hexagonal lanthana in P3̄m1, no. 164, F atom occupying an O lattice site next to an O vacancy (F_{O}–V_{O}), charge -1, spin 1, on the O site with 6 La at a mean 2.73 Å and the O site with 4 La at a mean 2.39 Å, about Cs symmetry, nucleus: La with 6 O at 2.38 to 2.85 Å, 3.68 Å from the atom with the most spin by r²SCAN on HSE06 geometries (remark: hardly checked against measurements for such a metal; the orbital term is left out, and may be large; the isotropic part lacks core polarization) -> isotropic hyperfine constant a_iso of ¹³⁹La -5.47 MHz, anisotropic ¹³⁹La hyperfine coupling constant b (A∥ = a + 2b) 3.53 MHz
alpha-aluminum oxide, C atom occupying an O lattice site next to a La atom occupying an Al lattice site (C_{O}–La_{Al}), charge -1, spin 1/2, about C1 symmetry, nucleus: La with 7 O at 2.15 to 3.03 Å and 1 C at 2.32 Å, part of the defect, 2.32 Å from the atom with the most spin by PBEsol on HSE06 geometries (remark: the isotropic part lacks core polarization) -> isotropic hyperfine constant a_iso of ¹³⁹La 541 MHz, anisotropic ¹³⁹La hyperfine coupling constant b (A∥ = a + 2b) 66.6 MHz